Simulation summary

## HfN (space group Fm-3m, cubic), solute Ga atoms, chemical-potential range limited by precipitation of the pure elements or by vacancies forming spontaneously, without other compounds as competing phases
r²SCAN results
remark: this method missed its lab check
equilibrium activation energy for diffusion by the Hf vacancy mechanism, relative to its most stable site (Hf-rich limit): 4.46 eV
activation energy for N-vacancy-mediated diffusion at equilibrium under Hf-rich conditions, referenced to the most stable site: 3.22 eV
activation energy for Hf-vacancy-mediated diffusion at equilibrium under N-rich conditions, referenced to the most stable site: 3.15 eV
equilibrium activation energy for diffusion by the N vacancy mechanism, relative to its most stable site (N-rich limit): 5.45 eV